Relaxed structures from a DFT study of an extra He atom in amorphous TaN

They can include metastable forms, forms that only their symmetry keeps from distorting, and reference structures, such as a clean host or a free molecule. Many lattices were held, and may come from another functional. Learned potentials proposed many of the starting structures, and made any amorphous part.

A cell of the glass with one added He atom (1 He, 56 N and 56 Ta atoms), relaxed in r2SCAN:
113
Lattice="10.8388 -0.2124 0.128 -0.2173 11.0257 0.0145 0.1401 0.0187 11.3057" pbc="T T T"
N 4.32 10.664 0.242
Ta 9.432 3.451 0.377
N 6.934 7.531 0.419
N 1.568 9.263 0.638
N 8 1.911 0.665
Ta 0.12 10.957 0.814
Ta 5.808 9.298 0.859
Ta 0.384 5.725 1.041
N 9.999 7.284 1.033
N 5.468 2.12 1.308
N 5.11 4.982 1.305
Ta 1.199 2.761 1.435
N 2.215 0.78 1.509
Ta 6.867 3.728 1.456
Ta 3.953 3.445 1.671
Ta 3.445 6.473 1.738
Ta 8.216 0.125 1.884
N 2.225 4.8 1.879
Ta 3.156 9.943 1.951
N 10.451 3.723 2.21
Ta 6.287 6.466 2.235
Ta 8.479 8.213 2.198
Ta 0.583 8.315 2.345
N 10.211 0.77 2.413
N 2.635 8.056 2.725
N 0.122 6.339 3.059
Ta 5.771 1.129 3.222
Ta 9.089 4.991 3.159
N 7.055 4.741 3.321
N 4.03 2.466 3.445
N 7.814 1.555 3.505
N 1.217 2.611 3.533
N 4.568 6.318 3.504
Ta 5.793 9.354 3.473
Ta 2.546 1.043 3.644
Ta 9.857 2.322 3.73
Ta 1.184 4.738 3.843
N 6.995 7.633 3.783
N 3.986 10.42 3.823
N 9.819 8.359 3.9
Ta 10.05 10.361 3.877
N 1.246 10.273 3.954
Ta 2.493 8.696 4.691
Ta 7.152 3.12 4.764
N 8.938 6.131 5.004
N 2.006 6.53 5.036
Ta 0.006 7.076 5.054
Ta 6.985 5.836 5.233
Ta 3.922 5.859 5.247
Ta 8.159 8.491 5.193
N 10.25 0.865 5.349
Ta 7.882 0.408 5.419
Ta 4.229 2.747 5.447
N 2.661 4.119 5.419
N 5.507 4.34 5.424
N 5.936 1.415 5.495
Ta 1.068 2.621 5.65
N 2.946 1.115 5.774
Ta 4.524 10.651 5.856
N 4.014 8.49 5.972
Ta 1.056 10.849 6.097
Ta 9.51 4.33 6.182
N 1.126 8.682 6.208
N 6.612 9.715 6.161
N 8.164 2.402 6.406
N 5.411 6.468 6.476
Ta 1.494 5.238 6.82
N 8.945 8.226 7
N 10.525 6.064 7.201
N 7.725 5.044 7.293
Ta 5.634 8.261 7.29
Ta 9.762 1.417 7.434
N 4.367 3.015 7.549
N 1.203 1.696 7.612
Ta 5.672 4.702 7.615
N 10.277 10.354 7.62
Ta 6.232 1.853 7.693
Ta 2.759 9.041 7.705
Ta 8.198 9.941 7.802
Ta 3.376 1.057 7.903
Ta 10.716 8.204 7.936
N 10.016 3.478 8.152
Ta 8.123 6.776 8.239
N 1.891 4.492 8.78
N 4.222 8.016 8.818
Ta 8.149 3.759 9.039
N 6.992 8.543 8.967
Ta 0.804 10.951 9.021
N 7.577 1.735 9.247
N 4.69 5.297 9.337
Ta 10.74 5.302 9.282
Ta 2.844 6.374 9.322
He 5.462 10.346 9.254
N 2.883 10.501 9.274
Ta 0.656 2.753 9.37
Ta 3.647 3.526 9.442
N 4.816 1.661 9.595
N 9.64 7.326 9.639
Ta 5.661 7.09 10
Ta 9.184 0.798 10.411
Ta 8.394 8.967 10.472
N 10.246 10.031 10.529
N 1.248 6.309 10.579
Ta 0.519 8.241 10.603
Ta 3.477 8.993 10.623
Ta 3.225 0.917 10.887
N 7.687 4.29 10.943
Ta 6.341 1.189 10.98
N 3.757 6.966 11.125
Ta 8.609 6.113 11.183
N 7.321 10.6 11.191
N 3.028 2.955 11.303
N 10.915 1.776 11.351

A cell of the glass with one added He atom (1 He, 56 N and 56 Ta atoms), relaxed in r2SCAN:
113
Lattice="11.1741 0.145 -0.0161 0.1468 11.2452 0.08 -0.0188 0.0754 10.7747" pbc="T T T"
N 7.525 1.489 0.144
N 2.318 1.982 0.135
N 9.988 3.939 0.104
Ta 3.817 3.602 0.311
Ta 10.344 9.158 0.27
Ta 10.346 6.122 0.355
Ta 1.807 7.983 0.44
Ta 7.648 7.952 0.481
Ta 6.837 4.907 0.587
N 3.007 9.931 0.64
He 0.872 11.2 0.728
Ta 3.651 0.571 0.895
Ta 5.203 9.5 0.926
Ta 8.024 10.791 1.108
N 9.57 7.656 1.454
N 10.588 1.802 1.614
Ta 6.311 2.137 1.581
N 3.823 5.32 1.607
Ta 1.676 5.102 1.694
N 3.818 8.001 1.715
N 5.373 0.118 1.938
N 7.846 3.68 1.881
N 6.734 6.403 2.016
N 0.604 9.002 2.035
N 7.348 9.188 2.215
Ta 1.654 2.151 2.278
Ta 9.952 3.737 2.253
N 10.834 5.554 2.448
N 2.326 0.303 2.581
N 7.929 0.88 2.705
Ta 2.559 9.461 2.71
Ta 4.13 3.711 2.934
Ta 9.617 9.141 2.998
Ta 0.484 7.179 3.135
Ta 9.82 0.74 3.189
Ta 3.828 6.597 3.284
Ta 7.051 4.8 3.454
N 5.767 2.515 3.65
Ta 6.943 7.704 3.562
Ta 4.214 0.639 3.709
N 0.476 2.907 3.673
N 2.501 4.955 3.773
N 5.118 5.088 4.149
N 2.239 7.745 4.08
N 8.807 4.116 4.303
N 5.085 7.873 4.391
N 10.689 10.234 4.445
Ta 7.213 1.313 4.546
Ta 9.331 6.161 4.536
N 8.602 8.391 4.665
N 3.415 10.246 4.684
Ta 2.348 3.083 5.033
N 6.097 11.154 5.001
N 9.299 1.429 5.119
Ta 10.405 3.279 5.189
N 7.219 6.316 5.233
N 11.239 6.785 5.189
N 3.993 1.709 5.518
Ta 5.228 3.455 5.538
Ta 2.144 6.077 5.572
N 1.22 1.395 5.741
Ta 1.977 9.048 5.746
Ta 10.883 0.213 5.921
Ta 5.027 6.255 5.927
Ta 10.302 8.544 5.912
Ta 5.118 9.488 5.873
N 7.062 2.643 6.185
N 0.863 4.012 6.214
N 3.572 4.562 6.217
Ta 7.703 4.736 6.437
Ta 2.907 0.238 6.533
Ta 7.526 8.102 6.525
Ta 10.802 5.639 6.938
Ta 5.75 0.863 6.994
N 0.457 9.552 7.098
N 9.548 3.878 7.235
N 3.337 9.496 7.201
N 6.797 10.008 7.195
Ta 8.662 1.93 7.27
N 5.483 7.797 7.352
N 9.572 11.234 7.484
Ta 0.936 2.343 7.59
N 1.547 6.397 7.595
N 4.994 2.718 7.893
Ta 3.324 7.519 7.883
Ta 4.034 4.487 8.273
N 1.799 0.488 8.403
N 7.218 1.058 8.43
N 4.555 11.273 8.403
Ta 0.384 7.98 8.535
Ta 6.303 6.337 8.717
Ta 8.964 7.444 8.653
Ta 8.26 10.249 8.726
N 2.043 3.674 8.761
Ta 11.157 11.195 8.826
Ta 5.616 9.285 8.883
Ta 3.413 1.724 9.035
N 10.659 6.064 9.03
Ta 8.905 4.445 9.136
N 10.809 1.995 9.168
Ta 3.013 10.133 9.41
Ta 6.563 2.742 9.474
Ta 1.638 5.654 9.575
N 5.335 4.811 9.947
N 0.927 9.507 9.883
N 8.088 6.142 10.181
N 5.73 7.735 10.302
N 9.578 11.056 10.322
Ta 0.794 3.243 10.402
N 6.866 10.018 10.382
N 4.899 1.977 10.605
Ta 9.442 1.904 10.664
Ta 4.123 6.605 10.771

A cell of the glass with one added He atom (1 He, 56 N and 56 Ta atoms), relaxed in r2SCAN:
113
Lattice="10.9836 0.1176 -0.1858 0.1194 11.182 0.0872 -0.1883 0.0863 11.0105" pbc="T T T"
Ta 9.246 3.41 -0.04
N 1.499 9.722 0.205
Ta 4.523 11.012 0.216
Ta 7.077 5.619 0.251
N 8.415 10.071 0.373
N 10.134 1.506 0.606
N 2.213 5.813 0.578
Ta 1.187 0.572 0.666
Ta 4.247 5.079 0.761
N 9.5 6.261 0.789
N 5.645 1.315 0.918
Ta 1.232 4.044 1.143
Ta 5.311 7.821 1.307
Ta 8.558 8.092 1.303
Ta 3.517 2.089 1.357
N 8.093 4.104 1.437
Ta 0.514 6.854 1.54
N 10.536 8.809 1.473
Ta 6.349 3.094 1.605
N 5.718 9.775 1.558
Ta 9.896 10.751 1.669
N 3.041 11.161 1.893
N 7.02 6.9 2.103
Ta 7.186 11.107 2.067
N 1.49 2.232 2.153
Ta 1.554 9.336 2.261
N 4.507 3.7 2.361
N 4.255 6.481 2.407
Ta 9.4 5.181 2.635
Ta 10.449 2.186 2.667
N 0.477 5.119 2.752
N 8.878 0.837 2.905
N 8.254 9.475 3.114
He 2.635 4.425 3.169
Ta 5.912 5.423 3.211
Ta 4.567 10.398 3.172
N 1.368 7.664 3.438
N 5.935 0.606 3.615
Ta 2.095 0.866 3.712
N 6.596 3.54 3.739
N 9.269 3.407 3.929
Ta 3.528 7.674 3.891
N 2.603 9.756 4.045
Ta 4.741 2.397 4.067
Ta 7.673 1.863 4.166
Ta 8.319 7.696 4.277
N 0.178 1.152 4.608
Ta 1.027 5.992 4.576
N 9.528 6.051 4.605
Ta 9.689 10.739 4.603
N 2.75 2.549 4.681
N 5.147 9.079 4.681
N 6.675 6.486 4.934
N 3.007 5.796 5.021
Ta 7.911 4.625 5.169
N 9.778 8.732 5.237
Ta 0.938 8.836 5.325
Ta 6.586 10.607 5.427
N 0.47 4.308 5.562
Ta 10.276 2.734 5.728
Ta 4.933 5.423 5.885
Ta 3.526 9.966 5.88
Ta 2.343 3.891 6.114
Ta 5.995 7.986 6.32
Ta 0.772 0.135 6.427
Ta 3.291 1.442 6.389
N 0.853 7 6.377
N 5.13 11.273 6.648
N 6.299 3.988 6.696
Ta 10.245 5.58 6.685
Ta 2.998 7.106 6.822
Ta 8.491 0.642 6.864
Ta 5.959 2.025 6.859
N 1.271 2.235 6.987
N 8.27 5.466 7.005
Ta 8.935 9.006 7.104
N 4.271 8.653 7.384
N 3.537 4.912 7.464
N 0.511 9.538 7.529
N 9.68 2.07 7.694
N 2.712 11.062 7.663
N 5.755 6.401 7.78
Ta 8.159 3.57 7.963
N 9.696 7.238 8.064
N 4.475 2.26 8.352
Ta 0.701 7.717 8.402
N 0.64 5.323 8.535
Ta 7.656 6.71 8.497
Ta 4.61 10.462 8.531
Ta 0.226 3.21 8.606
Ta 5.324 4.561 8.697
N 8.952 10.469 8.687
N 2.728 7.077 8.914
Ta 2.564 4.982 9.35
Ta 4.786 7.583 9.323
Ta 1.645 10.331 9.256
Ta 2.806 1.947 9.518
Ta 9.788 0.988 9.604
N 0.816 1.237 9.63
Ta 7.285 9.527 9.634
N 8.178 4.977 9.688
N 8.014 2.157 9.819
Ta 10.094 5.93 9.788
N 6.043 11.081 9.8
Ta 6.086 1.98 9.859
N 3.601 9.392 9.963
Ta 10.264 9.428 10.309
N 0.278 7.457 10.478
N -0.079 3.957 10.574
N 6.675 7.767 10.567
N 5.687 3.975 10.701
Ta 2.332 7.998 10.801
N 2.858 3.564 10.877
